Calculated properties

Task: estimate the r2SCAN meta-GGA result for an O atom (bonded to 4 Zn at 1.95 to 2.02 Å) in amorphous In-Ga-Zn oxide (In:Ga:Zn = 1:1:4) (defect-free, quenched sample 6) (remark: such values missed their lab check; a learned potential made the glass).
Answer: oxygen-17 quadrupolar coupling C_Q 1.94 MHz and EFG tensor asymmetry 0.15

Q: What does r2SCAN meta-GGA give for GaAlAs2 (P-4m2) with Mg on 6.25% of the Al sites (6.8×10²⁰ cm⁻³) (ordered alloy, periodic array of neutral dopants, at the undoped r2SCAN lattice, no spin-orbit coupling) (remark: the same calculation in HSE06 missed its lab check)?
A: The BM shift (undoped host, RBA, same hole density p) is 0.266 eV, the conductivity effective mass of the undoped host with the same number of holes in the rigid-band model is 0.484 m_0 and the unscreened intraband plasma energy ħω_p of the dopant-free host with the Fermi level rigidly shifted to the same hole density is 1.40 eV.

Task: estimate the RPBE on r²SCAN geometries result for Hf_i in amorphous Ti38B25N37 (relaxed from the largest voids, site-averaged) (remark: not checked against measurements; a learned potential made the glass).
Answer: solution energy relative to bulk Hf -1.06 eV

Q: What does HSE06 on r²SCAN geometries give for an In atom (with a share of the trapped electrons; neighbours O at 2.08, 2.17, 2.29 and 2.38 Å; nearest metal Ga at 2.71 Å; 4.93 Å from the defect) at interstitial H (charge -1; as a hydroxyl; nearest metals Ga at 2.4 Å, Ga at 2.5 Å, In at 3.1 Å, Ga at 3.3 Å and Ga at 3.3 Å) in amorphous In-Ga-Zn oxide (In:Ga:Zn = 1:2:1) (remark: such values missed their lab check, which had only other elements; a learned potential made the glass; metals trap two of the electrons, and in HSE06 such forms are almost never as stable as charge +1; includes a lasting rearrangement of the glass)?
A: The ¹¹⁵In quadrupolar coupling constant C_Q is -296 MHz and the EFG tensor asymmetry is 0.60.

Task: estimate the r2SCAN meta-GGA result for the 12 O atoms (those within 4 Å of the defect) at interstitial H (charge -1; as H on metal; nearest metals Zn at 1.7 Å, Ga at 1.9 Å, Ga at 2.8 Å, In at 2.8 Å and Zn at 2.9 Å) in a-InGaZnO (In:Ga:Zn = 1:3:6) (remark: not checked against measurements; a learned potential made the glass; usually not the lowest form at this charge; without the cell's charged background, about 0.2 eV higher per unit of positive charge).
Answer: average initial-state O 1s BE shift vs. the same atoms in the defect-free cell -0.08 eV

Q: What does LAK with a full core hole on r²SCAN geometries give for an O atom (neighbours Ga at 1.86 Å (which has 4 O), Ga at 1.88 Å (4 O), Ga at 1.92 Å (4 O)) in amorphous In-Ga-Zn oxide (In:Ga:Zn = 1:4:1) (defect-free, quenched sample 2, 1 eV broadening, energy scale calibrated to ZnO's measured peak) (remark: such values missed their lab check; a learned potential made the glass)?
A: The onset energy of the oxygen K-edge NEXAFS spectrum at the 0.25 Mb level is 533.08 eV, the intensity-weighted mean energy of the O K-edge absorption (528–548 eV) is 538.88 eV, the location of the 1st of 3 maxima in the O K-edge absorption cross-section is 534.8 eV, the O K-edge XAS peak position (peak 2 of 3) is 538.1 eV and the E_peak (O K-edge absorption, peak 3 of 3) is 542.3 eV.

Task: estimate the r2SCAN meta-GGA result for an extra Ir atom in organosilicate glass (SiCOH) whose bridges are one-quarter CH2 (net charge 0, mean of per-cell minimum-energy sites) (remark: the glass is a bond-switching model).
Answer: QB(Ir) -0.99 e and net magnetic moment (spin) 1 Bohr magnetons

Task: estimate the r²SCAN ΔSCF on r²SCAN+rVV10 geometries result for a C atom (bonded to H and 2 C, and to Si of the surface; one of 2 alike) of intact adsorbed aniline on bare 4H-SiC(11-20) (adsorbed at a surface density of 0.93 × 10¹⁴ per cm²).
Answer: C 1s BE (vs. E_vac of the adsorbate-free surface, one-point calibration to experiment) 289.42 eV, C 1s chemical shift referenced to the substrate's own C 1s line 1.62 eV, initial-state contribution to the C 1s core-level shift relative to the substrate peak 0.84 eV and final-state term of ΔEB(C 1s) relative to the substrate peak 0.78 eV

Q: What does HSE06 hybrid DFT give for a Zr-on-Mg substitution in MgZnO2 in Pmc21, orthorhombic (chemically ordered alloy) (remark: this charge state isn't settled)?
A: The nearest-neighbour Zr–O distance, charge state +2 is 1.98 Å and the Zr off-site displacement, q = +2 is 0.08 Å.

Task: estimate the HSE06 hybrid DFT result for interstitial Cu in monoclinic HfO2 in P21/c (charge +1) (remark: rough, as an atom is too loosely held to be harmonic).
Answer: Cu self-force constant along the softest principal axis 2.0 eV/Å², intermediate principal value of the onsite force-constant tensor Φii of the copper atom 11.8 eV/Å² and largest eigenvalue of the on-site force-constant matrix of Cu 16.7 eV/Å²

Task: estimate the r2SCAN meta-GGA result for a pair of Ru atoms, each substituting for Mo, in Mo in Im-3m, cubic (supercell of 108 sites, pair distance 4.44 Å, ideal sites 4.46 Å apart, 2 shared host neighbours).
Answer: change in total relaxation volume on association of the two defects 0.1 Å3, greatest distance moved by a host atom 0.05 Å, net Bader charge of ruthenium -0.83 e, nearest Ru–Mo separation 2.74 Å and displacement of Ru from the ideal lattice site 0.01 Å

Q: What does binary-encounter-Bethe (BEB) theory on G0W0 levels//ωB97X-D3(BJ) give for gaseous ZnCl(O2CH) (name: chloro(formato)zinc) (remark: not checked against measurements)?
A: The electron energy at the ionization cross section maximum is 93 eV.

Task: estimate the PBEsol on rescaled r²SCAN geometries result for a free-standing 0.76 nm diameter [100] nanowire of ScAl in Pm-3m (8 atoms per repeat, as Al4Sc4) (remark: not checked against measurements).
Answer: energy per atom relative to the bulk crystal at 0 K 1.040 eV per atom and excess energy normalized by the nominal surface area at 0 K 1.68 J m⁻²

Q: What does HSE06 + one-dimensional multiphonon theory give for Cr on Ti's site in rutile TiO2 in P42/mnm (net spin 2 μB at charge 0 and 3 μB at charge -1) (remark: depends on the cell's size; depends on where the coupling is taken; such values missed their lab check badly, and real capture can be far faster)?
A: The electron-capture cross section of the 0 charge state at room temperature, direct multiphonon process is 3.1e-19 cm², the electron-capture cross section of the 0 charge state at 150 K, direct multiphonon process is 7.1e-20 cm², the electron-capture cross section of the 0 charge state at 450 K, direct multiphonon process is 1.2e-18 cm², the direct multiphonon electron capture coefficient at room temperature for the defect in charge state 0 is 3.8e-12 cm³/s and the local Arrhenius activation energy of the electron-capture cross-section σn at about 300 K, trap charge 0 before capture is 0.08 eV.

Task: estimate the HSE06 on r²SCAN geometries result for AlP:Si (F-43m, N_Si = 3.8×10²⁰ cm⁻³, 1.56% of Al sites) (periodic charge-neutral doping, pristine r2SCAN lattice constants, SOC not included) (remark: not checked against measurements).
Answer: doping-induced valence band edge shift (aligned at the host cores) -0.012 eV, retained spectral weight at the valence band maximum (VBM) 98 %, Si character at the top of the valence band 0.1 %, energy shift of the bottom of the conduction band on doping, with the cores of the host atoms lined up -0.051 eV, fraction of spectral weight preserved at the conduction band edge 98 % and Si character at the bottom of the conduction band 2.2 %

Task: estimate the ωB97X-D3(BJ) result for the gas-phase reaction Ti(OH)2Br2 + H2O → Ti(OH)3Br + HBr.
Answer: new Ti–O bond length in the first product 1.78 Å, MBO of the newly formed Ti–O bond in product 1 1.12, Hirshfeld partial charge on the Ti atom of the first product 0.61 e, r(H–Br) for the bond formed in the second product 1.42 Å and Mayer bond order of the new H-Br bond in the second product 0.99

Task: estimate the r²SCAN ΔSCF result for a Ga atom (with a share of the trapped electrons; neighbours O at 1.91, 1.93 and 1.94 Å; nearest metal Zn at 2.54 Å; 1.44 Å from the defect) at an O vacancy with one H 2.1 Å away (charge -1; as H on metal; the missing O was bonded to 1 Ga and 2 Zn; the metals nearest to the vacant site are Ga at 1.4 Å, Zn at 1.7 Å, Zn at 1.7 Å, Zn at 2.9 Å and Ga at 3.2 Å) in amorphous gallium zinc oxide with an atomic Ga:Zn ratio of 1:5 (remark: not checked against measurements; a learned potential made the glass; metals trap two of the electrons, and in HSE06 such forms are almost never as stable as charge +1; without the cell's charged background, about 0.2 eV higher per unit of positive charge).
Answer: Ga 2p core-level binding energy shift relative to the Ga average in the defect-free film -0.35 eV

Task: estimate the r²SCAN+rVV10//rev-vdW-DF2 result for Cl abstraction from adsorbed SiCl3OC(CH3)(CHC(CH3)(O)) to give adsorbed SiCl2OC(CH3)(CHC(CH3)(O)) and adsorbed Cl on the Sc/Si-terminated ScSi(010) surface (axes c < a < b) (remark: not checked against measurements; a lower, chelated state may have been missed).
Answer: ΔE_rxn (species adsorbed separately) -2.34 eV

Q: What does DD-RSH-CAM give for Na on Ga's site in ZnInGaO4 in R3m?
A: The zero-phonon line (ZPL) for electron capture at q = 0 is 2.68 eV, the lattice relaxation energy for electron capture by the 0 charge state is 1.15 eV, the average vibrational quantum for electron capture by a centre of charge 0 is 49 meV, the Huang–Rhys factor S (lower bound, electron capture, q = 0) is 23.7, the classical electron capture barrier for charge state 0 is 0.51 eV and the Eem (radiative e⁻ capture, initial charge 0) is 1.53 eV.

Q: What does r²SCAN molecular dynamics give for the recoil ejection of TiCl from the surface of TiN(100) with each replaced N exchanged for 3 Cl, 1.4 per nm², starting from the bare surface (TiCl (bridging ligands included) given a 9.946 eV kick normal to and out of the surface, 4 Ti-N and 3 Cl-Ti bonds to the surface, Ti lying 2.53 Å below the top atom, 0.71 nm² lateral cell, 0 K, one MD run, desorbing fragment = kicked atoms with retained ligands, minus any fragments that broke loose)?
A: The F_restore on the departing fragment, t = 12.54 fs is 3.22 eV/Å, the F_restore on the departing fragment, t = 22.66 fs is 2.43 eV/Å, the F_restore on the departing fragment, t = 36.06 fs is 2.72 eV/Å, the F_restore on the departing fragment, t = 51.05 fs is 2.04 eV/Å, the F_restore on the departing fragment, t = 66.98 fs is 1.18 eV/Å and the F_restore on the departing fragment, t = 83.24 fs is 0.71 eV/Å.

Task: estimate the HSE06 hybrid DFT result for a Be-on-Al substitution in wurtzite AlN in P63mc, hexagonal (charge 0, spin 1/2, about C3v symmetry, nucleus: N with 1 Be at 1.72 Å and 3 Al at 1.89 to 1.91 Å, 3.23 Å from the atom with the most spin, mean of 3 alike).
Answer: isotropic hyperfine parameter A_iso of ¹⁴N 2.21 MHz, ¹⁴N anisotropic hyperfine constant b (A∥ = a + 2b) 1.45 MHz, e²Qq/h (¹⁴N) -0.39 MHz, asymmetry parameter of the electric-field-gradient (EFG) tensor 0.88, net unpaired spin inside the atomic Voronoi polyhedron 0.025 electrons and spin-up minus spin-down s occupation in the atom's PAW sphere 0.001 electrons

Task: estimate the LAK with a full core hole on r²SCAN geometries result for an O atom (neighbours Zn at 2.04 Å (which has 4 O), In at 2.11 Å (5 O), In at 2.20 Å (6 O), In at 2.57 Å (6 O)) in amorphous indium zinc oxide with an atomic In:Zn ratio of 2:1 (defect-free quenched configuration #2, spectral broadening 1 eV, measured ZnO peak used as the energy calibration standard) (remark: not checked against measurements; a learned potential made the glass).
Answer: absolute height of the 1st of 2 peaks in the oxygen K-edge absorption spectrum 0.98 Mb and σ_peak (O K-edge, 2nd of 2 peaks) 0.88 Mb

Task: estimate the LAK on r²SCAN geometries result for a Zn atom (bonded to 4 O; 3.91 Å from the defect) at interstitial H (charge -1; as a hydroxyl; nearest metals Zn at 2.4 Å, Zn at 2.5 Å, Zn at 2.6 Å, Zn at 2.6 Å and Ga at 3.2 Å) in amorphous gallium zinc oxide with an atomic Ga:Zn ratio of 1:2 (remark: such values missed their lab check; a learned potential made the glass; metals trap two of the electrons, and in HSE06 such forms are almost never as stable as charge +1; includes a lasting rearrangement of the glass).
Answer: C_Q (e²qQ/h) of ⁶⁷Zn 25.7 MHz

Task: estimate the rev-vdW-DF2 result for Mo((CH3)3CN)2(N(CH3)2) adsorbed on Si-terminated Mo5Si3(110) (remark: this method missed its lab check).
Answer: formation energy (reference phases: Mo(s), CH4(g), NH3(g), H2(g)) 6.30 eV

Q: What does HSE06 hybrid DFT give for the complex formed by a Ti-on-Mg substitution and a Ga-on-Mg substitution in rocksalt MgO (charge 0, spin 1/2, about C2v symmetry, nucleus: O with 5 Mg at 2.09 to 2.13 Å and 1 Ti at 2.34 Å, 2.34 Å from the atom with the most spin, mean of 2 alike) (remark: this charge is never the stable one)?
A: The smallest-magnitude principal value of the ¹⁷O hyperfine tensor is -0.72 MHz, the ¹⁷O HFC principal value Aii (second largest in magnitude) is 0.83 MHz, the principal component of A(¹⁷O) with the largest absolute value is 1.28 MHz and the core contribution to the ¹⁷O Fermi contact term is -0.14 MHz.

Q: What does HSE06 hybrid DFT give for W at an interstitial site in hexagonal GaN (charge +1, spin 1/2, about Cs symmetry, nucleus: Ga with 2 N at 1.87 to 1.89 Å and 1 W at 2.34 Å, 2.34 Å from the atom with the most spin, mean of 2 alike) (remark: the isotropic part lacks core polarization)?
A: The smallest-magnitude principal value of the ⁶⁹Ga hyperfine tensor is 75.8 MHz, the ⁶⁹Ga principal hyperfine coupling constant (second largest in magnitude) is 78.9 MHz and the principal value of A(⁶⁹Ga) with the greatest magnitude is 122 MHz.

Q: What does G₀W₀@r²SCAN + r²SCAN+rVV10 relaxation energies give for a C-on-Mg substitution in MgZnSe2 in P-4m2, tetragonal (chemically ordered alloy) (remark: the host's gap may be too narrow; not converged with the cell's size; not checked against measurements)?
A: The E(+/2+) - E_VBM is 1.51 eV, the E(0/+) - E_VBM is 1.62 eV and the acceptor ionization energy (-/0) is 2.15 eV.

Q: What does one-shot HSE06 on r²SCAN+rVV10 orbitals and geometries give for a free-standing (-111) film of 6 cation layers cut from monoclinic (P21/c) ZrO2 (with 2 H2O taken up on each face, doped with 2 N for O and 1 O vacancy per 44 Å² cell, dopants in the second cation layer) (remark: not checked against measurements)?
A: The dopant solution energy referenced to NH3 (taken up) and H2O (released) is 2.941 eV per N.

Q: What does ωB97M-V//ωB97X-D3(BJ) give for gaseous LaPhCl (name: chloro(phenyl)lanthanum) (remark: not checked against measurements)?
A: The AEA (anion rearranges) is 0.97 eV.

Q: What does r²SCAN+rVV10 give for the reaction Zr(OiPr)4* + 4 H* (on O) → Zr vacancy holding 4 H + Zr(OiPr)4(g) at a top Zr atom (originally bonded to 6 O) on ZrO2(-111) (monoclinic phase, bare surface) (periodic surface cell, 1.33 nm² in area) (remark: not checked against measurements; a state may be metastable; the last uptake includes an O atom's return to its site)?
A: The etch product desorption energy is 4.38 eV.

Task: estimate the r²SCAN+rVV10 result for the ligand transfer F* + Al(C2H5)3 → C2H5* + AlF(C2H5)2, which hands C2H5 to a top Hf atom (originally bonded to 6 F) on HfF4 surface with (100) orientation (periodic surface cell, 1.52 nm² in area).
Answer: zero-point energy contribution to the activation energy from the adsorbed state -0.03 eV, ZPE correction to ETS (referenced to separated reactants) 0.01 eV, ZPE correction to the adsorption energy before reaction 0.04 eV and zero-point contribution to the reaction energy with reactants and products both at infinite separation -0.02 eV

Task: estimate the r2SCAN meta-GGA result for an O vacancy with added NH near the interface of nitrided SiO2 on the polar faces of 4H-SiC (nitrided a-SiO2 on 4H-SiC(0001), Si face, interface 1, 0.9 Å into the SiO2) (remark: one site in one model; one charge is only metastable; the passivant doesn't stay bonded at the defect; includes a wider rearrangement of the stack; the same calculation in HSE06 missed its lab check).
Answer: thermodynamic transition level ε(0/-1) relative to the 4H-SiC valence band maximum 3.13 eV and thermodynamic transition level ε(0/-2) relative to the 4H-SiC valence band maximum 2.61 eV